Calculated properties

1T-silicon ditelluride (P$\bar{3}$m1), Si-site Mn (Mn$_{\mathrm{Si}}$), 1 in 9; PET-OMat-S (machine-learned potential) (remark: doubtful: it includes the strain energy of another functional's geometry); substitution energy -1.00 eV